Simulation summary

Crystal & Case & Functional & Remark & Result \\
\hline
interstitial O in amorphous InGaZnO4 of low density (5.53 g/cm³) & at a site where it rests at charge 0 as a peroxide ion, with O bonded to Zn at 1.89 Å, In at 2.10 Å, and O bonded to Ga at 1.88 Å, Zn at 2.13 Å & HISS & a learned potential made the glass; not checked against measurements, and a related check on crystals missed; one site in one model; includes a lasting rearrangement of the glass & transition level ε(0/2-) measured down from the CBM 1.26 eV; transition level ε(0/2-) measured from the VBM 2.04 eV \\
O vacancy with two H inside, in amorphous InGaO (cation ratio In:Ga = 1:5) & mean over sites & DFT-HSE06 & a learned potential made the glass; not checked against measurements; the RPA puts such levels lower in energy & transition level ε(2+/0) measured down from the CBM -0.03 eV; EC − ε(+2/0) after any downhill hop in each charge state -0.01 eV \\
N_O in amorphous In-Ga oxide (In:Ga = 1:1) & mean over sites & DFT-HSE06 & a learned potential made the glass; not checked against measurements, and a related check on crystals missed; a single hole may be bound too weakly & donor ionization energy (+/0) 0.61 eV; transition level ε(0/-) measured down from the CBM 0.85 eV; transition level ε(+/0) measured from the VBM 2.04 eV; acceptor ionization energy (0/-) 1.80 eV \\
substitutional nitrogen impurity (N_O) in amorphous In-Ga-Zn-O of composition In:Ga:Zn = 4:1:1 & at an O site originally bonded to In at 2.04 Å, In at 2.09 Å, In at 2.12 Å & DFT-HSE06 & a learned potential made the glass; not checked against measurements, and a related check on crystals missed; the RPA puts such levels lower in energy; one site in one model & transition level ε(+/-) measured down from the CBM 0.33 eV \\
an interstitial O2 molecule in amorphous In-Ga-Zn oxide (In:Ga:Zn = 1:4:1) & at a site beside a void where it rests at charge 0 as a triplet O2 molecule, with O bonded to no metal, and O bonded to no metal & HSE06 (relaxed in HSE06) & a learned potential made the glass; not checked against measurements, and a related check on crystals missed; one site in one model & transition level ε(0/2-) measured down from the CBM 0.73 eV; transition level ε(0/-) measured down from the CBM 0.96 eV; transition level ε(-/2-) measured down from the CBM 0.50 eV \\
Cl_O in amorphous In-Zn oxide (In:Zn = 1:2) & at an O site originally bonded to Zn at 1.95 Å, Zn at 2.03 Å, In at 2.12 Å, In at 2.51 Å & HSE06 (relaxed in HSE06) & a learned potential made the glass; not checked against measurements; one site in one model; includes a lasting rearrangement of the glass & transition level ε(+/-) measured down from the CBM -0.84 eV \\
substitutional chlorine impurity (Cl_O) in amorphous In-Ga-Zn-O of composition In:Ga:Zn = 1:2:1 & at an O site originally bonded to Ga at 1.95 Å, Ga at 1.98 Å, Zn at 2.03 Å, In at 2.16 Å & DFT-r2SCAN & a learned potential made the glass; not checked against measurements; one site in one model; in a larger cell the conduction band may take its electrons & transition level ε(+/-) measured down from the CBM -0.70 eV \\
interstitial H in amorphous In-Ga oxide (In:Ga = 2:1) & 180-atom sample no. 8 & DFT-r2SCAN & a learned potential made the glass; not checked against measurements; the RPA puts such levels lower in energy & (+1/-1) transition level below the conduction band minimum (most stable site for each charge state, hydride only for charge -1) -1.45 eV \\
N on O's site in amorphous Ga2O3 & at an O site originally bonded to Ga at 1.86 Å, Ga at 1.89 Å, Ga at 1.96 Å & DFT-HSE06 & a learned potential made the glass; not checked against measurements, and a related check on crystals missed; a single hole may be bound too weakly; one site in one model & donor ionization energy (+/0) 1.97 eV; transition level ε(0/-) measured down from the CBM 1.60 eV; transition level ε(+/0) measured from the VBM 1.61 eV; acceptor ionization energy (0/-) 1.98 eV \\
interstitial O in amorphous In-Ga-Zn oxide (In:Ga:Zn = 3:1:1) & at a site where it rests at charge 0 as a peroxide ion, with O bonded to Zn at 2.01 Å, Zn at 2.01 Å, Zn at 2.09 Å, and O bonded to Zn at 1.95 Å, In at 2.42 Å, Zn at 2.46 Å & DFT-HSE06 & a learned potential made the glass; not checked against measurements, and a related check on crystals missed; a single hole may be bound too weakly; one site in one model & transition level ε(0/-) measured down from the CBM 0.33 eV; transition level ε(-/2-) measured down from the CBM 1.20 eV; acceptor ionization energy (0/-) 2.06 eV; transition level ε(-/2-) measured from the VBM 1.18 eV \\
F_O in amorphous In-Ga oxide (In:Ga = 3:1) & at an O site originally bonded to Ga at 1.95 Å, In at 2.14 Å, In at 2.26 Å, In at 2.45 Å & DFT-HSE06 & a learned potential made the glass; not checked against measurements; one site in one model; includes a lasting rearrangement of the glass & transition level ε(+/-) measured down from the CBM -1.67 eV \\
interstitial O2 in an amorphous In–Ga–Zn oxide with atomic ratio In:Ga:Zn = 5:1:3 & at a site beside a void where it rests at charge 0 as a triplet O2 molecule, with O bonded to no metal, and O bonded to no metal & DFT-r2SCAN & a learned potential made the glass; not checked against measurements, and a related check on crystals missed; one site in one model & transition level ε(0/-) measured down from the CBM 0.19 eV \\